Calculated properties

We ran DFT-PBEsol on PtB (Fmmm) and found that its R(589 nm) is 42.83 %, its index of refraction n for 589 nm light is 4.064, its k at 589 nm is 1.670 and its k at 193 nm is 1.810.